DFT results

At the PET-OMAD-S+D3(BJ) (machine-learned potential) level, ZnSiN2 (R-3m) shows a lowest ω_opt(Γ) (< 0 if imaginary) of 105.3 cm-1.
According to rev-vdW-DF2, graphite (C) (P6_3/mmc) (+1% (0001) biaxial strain, out-of-plane dimension fixed) has a lowest ω_opt(Γ) (< 0 if imaginary) of 45.74 cm-1.